Simulation summary

## GeSc₂Te₄ (100) (I4̄m2, #119), 5.8 Å film
HSE results
E_vac − E_CBM: 3.9 eV

## TiPdSi (110) (F4̄3m, #216), 4.1 Å film
GGA-PBEsol results
E_vac − E_CBM: 4.1 eV